Formula	Theory	Remark	Result
Im-3m Mo(100) on P63mc GaN(10-10)	r2SCAN+rVV10 with HSE06 band edges	this method failed a lab check: a barrier's change between two metals on one substrate	φ$_{Bn}$ 1.16 eV; φ$_{Bp}$ 2.04 eV
hafnium (0001) grown on cubic lanthanum aluminate (110)	r2SCAN+rVV10	this method failed a lab check: work of separation	interface separation energy 2.31 J/m2